Calculated properties

BEEF-vdW run on tetragonal Ra2AuInO4 (#123), Pb_Au center, sublattice concentration 1/4 (remark: doubtful) finished: M_tot per cell = 0.333 μ_B, maximum site-projected spin moment = 0.070 μ_B
r2SCAN+D4 run on Mg2Cd2STe3 (Cm) finished: V/N = 31.2 A^3/atom
r2SCAN run on tetragonal IrRh2Co5 (#139) finished: crystal density = 11.56 g cm⁻³, mean nearest-neighbour distance = 2.584 Å, lattice parameter a = 5.274 Å, lattice parameter c = 7.155 Å, average bond length from Co to its 12 closest atoms = 2.602 Å
DSH run on monoclinic Ga3SiCN3 (#6), Va_C^{0} center, supercell of 32 atoms finished: computed largest spacing between adjacent energy levels near the Fermi level = 1.680 eV, computed highest occupied to lowest unoccupied eigenvalue gap = 1.060 eV, M_tot per cell = 2 μ_B, maximum site-projected spin moment = 0.100 μ_B